* KYZnCl6 (#149): HSE06 calculated Eg (direct) 5.776 eV
* Rb2BaCd2S4 (#12): HSE06 electron band mass 0.30 m₀